Compound  Symmetry  Case  Theory  Specific surface energy [J m⁻²]
Fe-Co-Al compound FeCo<sub>3</sub>Al<sub>2</sub>  P-3m1, trigonal  (0001) slab  r2SCAN  2.53
WCl<sub>4</sub> (tungsten chloride)  C2/m, monoclinic  (31-1) slab  r2SCAN+rVV10  0.23